## Pt₃Ba₈As in R-3m
r2SCAN+rVV10 results
E_exf: 33.1 meV/Å^2
exfoliation energy per atom: 205 meV/atom
monolayer density of states at the Fermi level: 0.90 per eV per atom
work function W of the 2D sheet: 2.61 eV
net magnetic moment of the monolayer: 2.66 μB per formula unit

## yttrium oxide fluoride (YOF) in R-3m, interstitial Mo (Moᵢ) diffusion, rhombohedral, q = +2
r2SCAN meta-GGA results
remark: In r2SCAN the search met a form with two or more host atoms on other elements' sites, 3.9 eV under the path's top; The program warned of excitonic_instability at the lowest form or on the highest hop, so an electronic state may not be the lowest
migration energy barrier Em parallel to the (0 0 1) plane: 4.95 eV
upper-bound migration barrier for 3D percolation: 6.09 eV

## CsCdAsSe3 in P21/c, As vacancy, in the growth that favours it most
r2SCAN+rVV10 with HSE06 band edges results
remark: further charges may be stable
defect formation energy ΔHD,q (q = +2, EF = EV): 0.48 eV
defect formation energy ΔHD,q (q = +1, EF = EV): 0.16 eV
defect formation energy ΔHD,q (q = 0, EF = EV): 1.46 eV
defect formation energy ΔHD,q (q = -1, EF = EV): 2.29 eV
defect formation energy ΔHD,q (q = -2, EF = EV): 4.62 eV
defect formation energy ΔHD,q (q = -3, EF = EV): 6.81 eV

## MgCrO4 in Cmcm, interstitial H
r2SCAN with HSE06 band edges results
(1+/0) level relative to the valence band maximum: 2.40 eV
(1+/0) level's depth below the conduction band minimum: 1.39 eV

## aluminium sulphide (Al₂S₃) in I4₁/amd, Be_Al, 8e Wyckoff site, (x, y, z) = (0, 0.25, 0.2)
r2SCAN with HSE06 band edges results
remark: further charges may be stable
emission bandwidth at 300 K for electron capture by a center of charge 0: 0.55 eV

## triclinic CaGe₂O₅, Sb_Ge, 1b site (0, 0, 0.5), under growth conditions most favorable to the defect
r2SCAN with HSE06 band edges results
defect formation energy ΔHD,q (q = +1, EF = EV): -2.72 eV
defect formation energy ΔHD,q (q = -1, EF = EV): 5.54 eV

## 4H-carborundum, Fᵢ–Fᵢ pair
HSE06 hybrid DFT results
(0/2−) level relative to the valence band maximum: 2.01 eV
(0/2−) level's depth below the conduction band minimum: 1.13 eV

## zinc dioxide (ZnO₂) in Pa-3, Cl_O
HSE06 hybrid DFT results
(1+/0) level relative to the valence band maximum: 1.01 eV
(1+/0) level's depth below the conduction band minimum: 3.46 eV
(0/1−) level relative to the valence band maximum: 1.52 eV
(0/1−) level's depth below the conduction band minimum: 2.95 eV

## CuCa₂Ge₂ (010) in C2/m, top layer CuCa2Ge2, then CuCa2Ge2
r2SCAN meta-GGA results
mean of the two principal surface stresses (tension positive): 0.4 N/m

## Zn₃Sc₃O (111) in Fd-3m, top layer 3 Zn, then 3 Sc and, on the other side, top layer 3 Sc, then ZnO₃
r2SCAN meta-GGA results
mean surface energy γ: 1.54 J m⁻²
isotropic part of the mean tensile surface stress: 1.7 N/m

## ordered NiGe₀.₅Si₀.₅ (110) in Pmc2₁, top layer GeSi, then 2 Ni
r2SCAN meta-GGA results
outward relaxation of surface Ge atoms relative to the slab center: 0.04 Å
outward relaxation of surface Si atoms relative to the slab center: -0.26 Å

## In₂SeS₂ (100) in I4₁md, top layer half a layer of S, then In, from the bulk band edges
HSE06 hybrid DFT results
electron affinity: 3.72 eV

## ordered W₀.₅Mo₀.₅O₂ in P-1
r2SCAN meta-GGA results
density of states at the Fermi level with spin-orbit coupling: 0.18 per eV per atom

## CaMnB₂O₆ (10-14) in R-3, top layer O, then O and B
r2SCAN+U results
magnetic moment within the atomic spheres of the uppermost Mn atoms: 2.65 μ_B

## zinc(II) oxide (ZnO), F_O–N_O pair
HSE06 hybrid DFT results
magnetic moment (q = +1): 1 μ_B
magnetic moment (q = 0): 0 μ_B

## indium(III) phosphide (InP), Se_P–Zn_In pair
HSE06 hybrid DFT results
Eb (energy cost of separating the pair) for p-type limit, EF = Ev: 0.47 eV
Eb (energy cost of separating the pair) for EF = Ev + Eg/2: 0.47 eV
Eb (energy cost of separating the pair) for n-type limit, EF = Ec: 0.47 eV
Eb (energy cost of separating the pair) for neutral pair from neutral constituents: 1.82 eV